crystal; space group; method; bulk modulus [GPa]; measured
Tm2SnS5; Imm2; r²SCAN; 46; -
LiCaAsO4; P31c; r²SCAN; 75; -
Na2Pb2Te3; R-3m; r2SCAN+rVV10; 34; -
Zr2RuRh5B; I4mm; r²SCAN; 241; -
Lu4Sc4OsIr7; P-43m; PBEsol; 173; -
KMgBr3; Pnma; r2SCAN+rVV10; 24; -
Ni3CuZn4; I4/mmm; r²SCAN; 162; -
BaSr2PbTe4; Cmmm; r²SCAN; 35; -
Cd2Ni3O8; C2/m; r2SCAN+U+rVV10; 169; -
Mn2HF3; P4_2/m; r2SCAN+U; 78; -
RhIrO4; Cmmm; r²SCAN; 277; -
Ra4Hg2SnBi; P4/mmm; PBEsol; 26; -
BaIr4Ge4; I4/m; r²SCAN; 141; -
TiFe8Ru2Si9; R-3m; PBEsol; 262; -
GeSiC2; P-4m2; r2SCAN+rVV10; 212; -
aluminum oxide (Al2O3); C2/m; r²SCAN; 194; Al2O3 (corundum, R-3c): bulk modulus 254 GPa (polycrystal, 298 K)
Cu2CdPtO4; Cmmm; r2SCAN+U; 160; -
Pd3P4S2; Pbca; r2SCAN+rVV10; 83; -
NbVTe2Cl6O2F8; Pm; r2SCAN+rVV10; 24; -
YOs2Ge2; I4/mmm; r²SCAN; 161; -
Na3MgN; P4/nmm; r²SCAN; 18; -
TiPt5Zn2; P4/mmm; r²SCAN; 224; -
WRuOs; Ama2; r²SCAN; 355; -
RhPt; P2/m; PBEsol; 290; -